Computed values

- cubic MoNbRhTa [No. 216], neutral V<sub>Rh</sub> defect, 32-atom supercell, referenced to the pure elements: AM05 (remark: doubtful: it includes the strain energy of another functional's geometry) defect formation energy 3.16 eV
- cubic Cu<sub>5</sub>Sc [No. 216], neutral V<sub>Cu</sub> defect (16-fold site), 48-atom host supercell, Cu-rich regime: rev-vdW-DF2 (remark: doubtful: it includes the strain energy of another functional's geometry) defect formation energy 1.36 eV
- monoclinic La<sub>5</sub>Mg<sub>6</sub>Sr [No. 12], neutral V<sub>La</sub> defect (site 2 of 3), 24-atom supercell, referenced to the pure elements: HSE06 (remark: doubtful: it includes the strain energy of another functional's geometry) defect formation energy 1.96 eV
- Na2AgAsS4 [I-4], neutral S-on-Ag antisite, 32-atom cell, from the pure elements: MACE-MPA-0 (machine-learned potential) defect formation energy 0.98 eV
- orthorhombic S<sub>4</sub>Se<sub>4</sub>TaW<sub>3</sub> [No. 44], neutral V<sub>W</sub> defect (next to 4 S and 2 Se), 24-atom supercell, referenced to the pure elements: PET-OMat-S (machine-learned potential) (remark: doubtful: it includes the strain energy of another functional's geometry) defect formation energy 4.64 eV
- Pd3Ni2 [C2/c], neutral Pd vacancy (next to 6 Ni and 6 Pd), 30-atom cell, Pd-rich: r2SCAN defect formation energy 1.28 eV
- triclinic Ge<sub>9</sub>Si<sub>2</sub>Sn<sub>3</sub> [No. 1], neutral V<sub>Ge</sub> defect (site 8 of 9), 28-atom supercell, referenced to the pure elements: r2SCAN defect formation energy 1.92 eV
- trigonal HNi<sub>2</sub> [No. 164], neutral V<sub>Ni</sub> defect, 27-atom host supercell, Ni-rich regime: OFR2 (remark: doubtful: it includes the strain energy of another functional's geometry) defect formation energy 0.98 eV
- CaZnSi [P63/mmc], neutral Si vacancy, 24-atom cell, from the pure elements: r2SCAN-L (remark: doubtful: it includes the strain energy of another functional's geometry) defect formation energy 2.07 eV
- cubic Cr<sub>4</sub>TaTi [No. 216], neutral Ti<sub>Cr</sub> defect, 24-atom supercell, referenced to the pure elements: HSE06 (remark: doubtful: it includes the strain energy of another functional's geometry) defect formation energy -0.75 eV
- rhombohedral Al<sub>3</sub>AsIn<sub>5</sub>P<sub>7</sub> [No. 160], neutral V<sub>In</sub> defect (site 2 of 5), 64-atom supercell, referenced to the pure elements: r2SCAN+D3(BJ)-ATM defect formation energy 4.51 eV
- tetragonal AlCaMgZn<sub>2</sub> [No. 119], neutral Mg<sub>i</sub> defect, 25-atom supercell, referenced to the pure elements: PBEsol defect formation energy 1.87 eV